Simulation summary

Compound, Case, Theory, Remark, Shortest bond length Hf-C [Å], Longest bond length Hf-C [Å], Bond length Hf-O (to the surface) [Å], Height above the adsorbate-free surface's top heavy atom [Å]
"hydroxylated α-cristobalite SiO₂(101) (single silanols, 4.9 OH/nm²)", "Hf atom (in C13H17Hf; bonded to 11 C, and to O of the surface) of the adsorbed product of the step O-H* + Hf(MeCp)2Me(OMe) → O-Hf(MeCp)2Me* + MeOH, coverage 0.61 × 10¹⁴ cm⁻²", r2SCAN+rVV10, the product may have lower forms, 2.26, 2.54, 2.00, 2.1